DFT results

a metal-ferroelectric-metal stack of (001)-oriented P4mm PbTiO3 and Ag(001) electrodes at zero bias (16 cation planes thick, ending in TiO2 below and PbO above, fcc Ag strained to fit the film, abrupt single-domain model, polarized toward the top interface, reached by spontaneous reversal from the opposite polarity, planes counted from the interface that the polarization points away from) was studied in r²SCAN+rVV10 (remark: not checked against measurements; the electrode is strained by up to 5.0%), where its mean cation Bader charge in cation plane 13 equals 2.30 e, its mean cation Bader charge in cation plane 14 equals 1.43 e, its mean cation Bader charge in cation plane 15 equals 2.30 e and its mean cation Bader charge in cation plane 16 equals 1.10 e.